DFT results

When interstitial H near the interface of SiO2 on Si(001) under 1.5% biaxial compression (0.5 Å into the amorphous SiO2 from interface 1, bonded to 1 Si at charge +1, bonded to 1 Si at charge -1, Fermi level at the VBM of Si, against H2 molecules) is calculated with r²SCAN (remark: one site in one model; a lower state of another sort isn't counted; not checked against measurements), the defect formation energy in charge state -1 is 1.72 eV.

When BH2 on the (110) surface of molybdenum precovered with 8.0 oxygen atoms per nm² (periodic surface cell of 1.12 square nanometres) is calculated with optB88-vdW//rev-vdW-DF2 (remark: the same calculation in rev-vdW-DF2 missed its lab check on clean surfaces), the energy of formation from BH3(g) and H2(g) is -1.61 eV and the adsorption energy relative to that on the clean surface (positive = destabilized) is 0.70 eV.

When Ni(CH2CCH2) on Ni-terminated delta-Ni2Si(100) (axes b < a < c) is calculated with rev-vdW-DF2 (remark: this method missed its lab check), the E_form (ref. Ni(s), CH4(g), H2(g)) is 2.90 eV.

When Ru(cyclo[C(CHCH3)CHCHCHCHCH])(chd) adsorbed on Ru(10-11) (chd: 1,3-cyclohexadiene) is calculated with rev-vdW-DF2 (remark: this method missed its lab check), the E_form (ref. Ru(s), CH4(g), H2(g)) is 9.88 eV.